Crystal; Symmetry; Functional; E_f [eV per atom]
C13H13Br3O3; P-1; r2SCAN+rVV10; -0.15
RhPtCuAl; F-43m; r2SCAN; -0.70
CaY2Au4Zn; R-3m; r2SCAN; -0.75
Fe12SiB5; Immm; r2SCAN; -0.15
Mg2Cu3In3; P6_3/mcm; r2SCAN; -0.04
CrRhP; Pnma; r2SCAN; -0.69
Sr2YS3; Fddd; r2SCAN+rVV10; -2.39
Na4CaP6O18; C2/c; r2SCAN; -2.51